Computed values

Task: estimate the DSH result for the Ga_Mg defect in antifluorite dimagnesium germanide (1-in-32 replacement) (remark: doubtful).
Answer: total spin magnetic moment of the cell 1 μ_B